DFT results

| crystal | case | method | remark | result |
|---|---|---|---|---|
| HfI4/Si(100) adsorption system, bare p(2×2) substrate with buckled dimers | coverage 0.85 per nm², intact | rev-vdW-DF2//r²SCAN+rVV10 | the same calculation in r2SCAN+rVV10 missed its lab check | adsorption energy (negative if bound) -2.05 eV |
| polar Pca2₁ phase of ZrO2 with 12.5 cat.% Gd and 12.5 cat.% Nb | stress-free, one quasi-random Zr24Gd4Nb4O64 cell, single domain, axis 1 the long one and 3 along the polarization as counted from fluorite | r2SCAN meta-GGA | not checked against measurements; uncertain, as one strain is very soft | piezoelectric constant d33 -5.0 pm/V; piezoelectric constant d31 -13.8 pm/V; piezoelectric constant d32 -4.0 pm/V; piezoelectric constant d15 -7.4 pm/V; piezoelectric constant d24 11.7 pm/V |
| wurtzite-type ZnO(10-10), clean surface | reaction Zn* + TaCl5(g) → [1 Ta in Zn's place, with 3 Cl adsorbed]* + ZnCl2(g) at a top Zn atom (originally bonded to 3 O), 1.34 nm² cell | ωB97M-V//r²SCAN+rVV10 | not checked against measurements | reaction energy of the conversion -4.51 eV |
| Zr on W's site beside a vacancy of S in free-standing monolayer 2H-WS2 | - | rev-vdW-DF2 | depends on the cell's size; such values missed their lab check | transition level above valence band (+1/0) -0.24 eV; transition level below conduction band (+1/0) 2.11 eV; transition level relative to the vacuum level (+1/0) -6.17 eV |